First-principles data

At the PBEsol level, a neutral oxygen interstitial defect in trigonal NaTlSbCl6 (P312) (27-atom host supercell, chemical potentials taken from the elemental phases) shows a defect formation energy of -0.03 eV.
At the vdW-DF3-opt1 level, a neutral Ca-on-Sn antisite in CaLaInSn (F-43m) (32-atom cell, from the pure elements) (remark: doubtful: it includes the strain energy of another functional's geometry) shows a defect formation energy of 0.71 eV.
According to optPBE-vdW, a neutral Mn vacancy (site 2 of 2) in YMn2Si (R3m) (32-atom cell, from the pure elements) (remark: doubtful: it includes the strain energy of another functional's geometry) has a defect formation energy of 1.75 eV.
At the r2SCAN level, a neutral Pt vacancy (next to 2 Pd, 8 Pt and 2 V) in VPt6Pd (P4/mmm) (32-atom cell, from the pure elements) shows a defect formation energy of 1.36 eV.
According to PBEsol, a neutral S-on-Mg antisite in BaMg2S3 (Immm) (30-atom cell, from the pure elements) has a defect formation energy of 4.14 eV.
According to r2SCAN+rVV10+SOC, a neutral vacant zinc site (site 1 of 3) in tetragonal Sc4IrZn3 (P4/mmm) (32-atom host supercell, chemical potentials taken from the elemental phases) has a defect formation energy of 1.58 eV.
At the BEEF-vdW level, a neutral vacant gallium site in hexagonal SrPd2Ga3 (P6/mmm) (36-atom host supercell, chemical potentials taken from the elemental phases) (remark: doubtful: it includes the strain energy of another functional's geometry) shows a defect formation energy of 0.93 eV.
According to PBEsol, a neutral vacant nitrogen site (site 5 of 8) in monoclinic ordered Sc0.25In0.125Al0.625N (Pm) (32-atom host supercell, chemical potentials taken from the elemental phases) has a defect formation energy of 2.41 eV.
According to MACE-MPA-0+D3(BJ) (machine-learned potential), a neutral Ga-on-In antisite in InGaS2 (P63mc) (32-atom cell, from the pure elements) has a defect formation energy of -0.31 eV.
According to PBEsol, neutral antisite iridium on the vanadium sublattice (site 2 of 2) in hexagonal V2Ru3Ir3 (P-6m2) (24-atom host supercell, chemical potentials taken from the elemental phases) has a defect formation energy of 0.41 eV.
According to r2SCAN, a neutral Fe vacancy in Ba2FeNbO6 (Fm-3m) (40-atom cell, from the pure elements) (remark: not the ground state) has a defect formation energy of 7.99 eV.
According to r2SCAN+rVV10+SOC, a neutral La vacancy (18-fold site) in LaPdNi3B (P6/mmm) (36-atom cell, from the pure elements) (remark: doubtful: it includes the strain energy of another functional's geometry) has a defect formation energy of 3.11 eV.
According to HSE06, a neutral silicon self-interstitial in hexagonal La2RhSi3 (P6/mmm) (24-atom host supercell, chemical potentials taken from the elemental phases) (remark: doubtful: it includes the strain energy of another functional's geometry) has a defect formation energy of 1.56 eV.
According to LDA, a neutral Ru vacancy (site 2 of 3) in TiRu3P2 (Pmc21) (24-atom cell, from the pure elements) (remark: doubtful: it includes the strain energy of another functional's geometry) has a defect formation energy of 2.25 eV.
According to PBEsol, neutral antisite carbon on the germanium sublattice (site 4 of 4) in tetragonal ordered Sn0.5Ge3.5C (I-4m2) (50-atom host supercell, chemical potentials taken from the elemental phases) has a defect formation energy of -0.22 eV.
According to PBEsol, a neutral hydrogen interstitial defect in monoclinic LaIrCu (C2/m) (36-atom host supercell, chemical potentials taken from the elemental phases) has a defect formation energy of 0.09 eV.
According to PBEsol, a neutral Br vacancy in Cs2RuCl5Br (I4mm) (36-atom cell, from the pure elements) has a defect formation energy of 1.47 eV.
At the PBEsol level, a neutral vacant selenium site (next to 1 Cd, 2 Mg and 1 Zn) in monoclinic ordered Mg0.5Cd0.25Zn0.25Se (Cm) (32-atom host supercell, chemical potentials taken from the elemental phases) shows a defect formation energy of 3.31 eV.
According to SevenNet-0 (machine-learned potential), a neutral vacant lead site (site 3 of 3) in monoclinic Pb3TeO4I2 (C2) (30-atom host supercell, chemical potentials taken from the elemental phases) has a defect formation energy of 2.32 eV.
According to r2SCAN+SOC, a neutral S vacancy in Tl3TaS3Se (R3m) (32-atom cell, from the pure elements) has a defect formation energy of 4.08 eV.
According to PBEsol, a neutral vacant cobalt site in trigonal ScCoP (P31m) (27-atom host supercell, chemical potentials taken from the elemental phases) has a defect formation energy of 1.41 eV.
At the r2SCAN level, a neutral vacant indium site (site 2 of 7) in triclinic ordered In0.875Ga0.125P0.125As0.875 (P1) (32-atom host supercell, chemical potentials taken from the elemental phases) (remark: doubtful) shows a defect formation energy of 3.66 eV.
According to PBEsol, a neutral vacant silver site (next to 6 Ag and 6 Cu) in trigonal Ag2Cu2Al (P3m1) (40-atom host supercell, chemical potentials taken from the elemental phases) has a defect formation energy of 1.13 eV.
According to HSE06, a neutral La-on-Y antisite in LaYSbO2 (I4mm) (25-atom cell, from the pure elements) (remark: doubtful: it includes the strain energy of another functional's geometry) has a defect formation energy of 0.02 eV.
According to BEEF-vdW, a neutral vacant oxygen site in orthorhombic Ti3ZnO (Cmcm) (30-atom host supercell, chemical potentials taken from the elemental phases) (remark: doubtful: it includes the strain energy of another functional's geometry) has a defect formation energy of 5.81 eV.
According to PET-OMat-S (machine-learned potential), a neutral Y-on-Fe antisite (site 1 of 2) in YFe6Ga6 (Immm) (26-atom cell, from the pure elements) has a defect formation energy of 2.26 eV.
At the PET-OMat-S (machine-learned potential) level, neutral antisite tin on the silicon sublattice (site 2 of 7) in monoclinic GeSi7C7Sn (Cm) (48-atom host supercell, chemical potentials taken from the elemental phases) shows a defect formation energy of 2.64 eV.
At the mBEEF level, a neutral vacant antimony site (site 1 of 6) in triclinic BiInSb6Te12 (P1) (40-atom host supercell, chemical potentials taken from the elemental phases) (remark: doubtful: it includes the strain energy of another functional's geometry) shows a defect formation energy of 1.76 eV.
At the MACE-MPA-0 (machine-learned potential) level, a neutral vacant sulfur site in orthorhombic ordered BeHgS0.5Te1.5 (Pmm2) (32-atom host supercell, chemical potentials taken from the elemental phases) shows a defect formation energy of 1.16 eV.
At the PBEsol level, neutral antisite sulfur on the tellurium sublattice (site 3 of 4) in rhombohedral Cd6HgS3Te4 (R3m) (42-atom host supercell, chemical potentials taken from the elemental phases) shows a defect formation energy of -0.48 eV.
According to HSE06, a neutral vacant gold site in tetragonal Ca2AuCu (P4/mmm) (32-atom host supercell, chemical potentials taken from the elemental phases) (remark: doubtful: it includes the strain energy of another functional's geometry) has a defect formation energy of 1.53 eV.
At the r2SCAN+rVV10 level, a neutral vacant oxygen site (site 1 of 3) in orthorhombic ordered Sr0.5Ca0.5HfO3 (Imm2) (30-atom host supercell, chemical potentials taken from the elemental phases) shows a defect formation energy of 7.17 eV.